Calculated properties

r2SCAN gives rock-salt PbSe (Fm-3m) (remark: without LO-TO splitting) a highest zone-center phonon frequency of 28 cm-1. As measured, it has a zone-centre TO phonon of 44 cm⁻¹ (300 K).